First-principles data

[r²SCAN] Hf3ZrS3Se5 (#8) (remark: doubtful: it includes the strain energy of another functional's geometry): formation energy = -1.66 eV per atom
[PBEsol] HfCr3C2N2 (#12): formation energy = -0.44 eV per atom
[MACE-MPA-0 (machine-learned potential)] Ti2MnPt2CuMg2 (P-4m2): formation energy = -0.49 eV per atom
[PBEsol] CdCrF6 (#148): formation energy = -2.34 eV per atom
[MACE-MPA-0 (machine-learned potential)] Ge5Sn (#65) (remark: doubtful: it relaxed to a cell whose proportions differ from the given one's by over 8%): formation energy = 0.29 eV per atom
[r²SCAN] natrochalcite-type RbH3Cu2S2O10 (remark: not the ground state): formation energy = -1.37 eV per atom
[r2SCAN+D3(BJ)] Ti4S5Te3 (#156): formation energy = -1.26 eV per atom
[PBEsol] MoMnFeGa (F-43m): formation energy = -0.14 eV per atom
[PET-MAD-S 1.6 (machine-learned potential)] La2YBiSb (Pmc21): formation energy = -1.13 eV per atom
[SevenNet-0 (machine-learned potential)] TiNbSe4 (C2/m): formation energy = -0.82 eV per atom
[SOGGA] MnSe (#194) (remark: not the ground state): formation energy = -0.27 eV per atom [expt.: MnSe (cubic, Fm-3m): formation enthalpy -149 kJ/mol, or -0.772 eV/atom (298 K)]
[RPA@PBEsol] Nb2Ag (I4/mmm) (remark: doubtful: it includes the strain energy of another functional's geometry): formation energy = 0.13 eV per atom
[LDA] MnNi6Ga (#187): formation energy = -0.15 eV per atom
[optB88-vdW] Ru2CoPt4Ag (#123) (remark: doubtful: it includes the strain energy of another functional's geometry): formation energy = 0.15 eV per atom
[OFR2] Ni4ZnGaN2 (P-6m2) (remark: doubtful: it includes the strain energy of another functional's geometry): formation energy = 0.06 eV per atom
[LDA] NaLi3Nb4O12 (#229) (remark: doubtful: it includes the strain energy of another functional's geometry): formation energy = -2.82 eV per atom
[PBEsol] LaPd2Ga (P63/mmc): formation energy = -0.83 eV per atom
[PBEsol] YGaSnSi (#123): formation energy = -0.48 eV per atom
[PBEsol] Sc2CuGe3 (#187): formation energy = -0.52 eV per atom
[r2SCAN+D3(BJ)] Mo3NbSe8 (#187): formation energy = -0.80 eV per atom
[PBEsol] MgBeZn4S6 (Cm): formation energy = -0.94 eV per atom
[PBEsol] CrWCo10 (Cm) (remark: doubtful): formation energy = 0.04 eV per atom
[r²SCAN] CrFe2Ru (#99) (remark: not the ground state; doubtful: it includes the strain energy of another functional's geometry): formation energy = 0.19 eV per atom
[HSE06] Ga3Al3P4N2 (#156): formation energy = -0.49 eV per atom